Simulation summary

| compound | space group | case | method | remark | result |
|---|---|---|---|---|---|
| tetragonal SbI2 | #125 | - | r2SCAN+D4 | - | calculated band gap 0.4 eV |
| Rb2SnBr2Cl2 | I4/mmm | - | r2SCAN+rVV10 | - | lowest optical vibration at Γ 20 cm⁻¹; highest vibration at Γ, with the longitudinal shift 229 cm⁻¹; mean frequency of the polar vibrations 38 cm⁻¹ |
| tetragonal Ba2Mg | #140 | - | DFT-r2SCAN | - | largest atomic moment 0.19 μB; magnetisation 0.03 T; size of the spin polarisation at Fermi level 13 %; lead of parallel spins over the best other order 35.5 meV per magnetic atom |
| Rb2LiYF6 | Fm-3m | - | DFT-r2SCAN | - | formation energy -3.6 eV/atom |
| CaPtH6 | F-43m | - | r2SCAN+rVV10 | - | formation energy -0.5 eV/atom |
| orthorhombic Na7Sn2H | #63 | - | DFT-r2SCAN | - | net magnetic moment 0.0 μB/atom |
| monoclinic BeCdSi2As4 | #7 | - | r2SCAN+rVV10 | without LO-TO splitting | highest zone-center phonon frequency 506 cm-1 |
| orthorhombic RbAlCl4 | #70 | - | r2SCAN+rVV10 | - | density 2.21 g/cm³; energy above competing phases 29 meV/atom; cohesive energy 3.71 eV/atom |
| monoclinic NbS2ICl | #8 | - | r2SCAN+rVV10 | - | mean electron effective mass 1.18 m_e |
| Cs2VOF5 | I4mm | gap: HSE06, wavelength: 228, thickness: 500 | r2SCAN with independent particles and HSE06's gap, at 228 nm | - | refractive index at 228 nm 1.92; birefringence at 228 nm 0.374 |
| hexagonal K2Cd2SnSb | #187 | - | DFT-r2SCAN | - | calculated band gap 0.0 eV |
| monoclinic SrSc2Te4 | #10 | - | r2SCAN+rVV10 | - | net magnetic moment 0.0 μB/atom |
| rhombohedral SrB2S4 | #161 | - | DFT-r2SCAN | - | net magnetic moment 0.0 μB/atom |
| cubic Ra2YPaO6 | #225 | - | DFT-r2SCAN | - | net magnetic moment 0.0 μB/atom |
| Ti14OsSb | Pm-3m | - | DFT-r2SCAN | - | density 5.90 g/cm³; energy above competing phases 5 meV/atom; cohesive energy 4.98 eV/atom; states at Fermi level 0.58 per eV per atom |
| Ca3SnSe4 | P4/mmm | - | r2SCAN+rVV10 | - | volume 26 Å³/atom |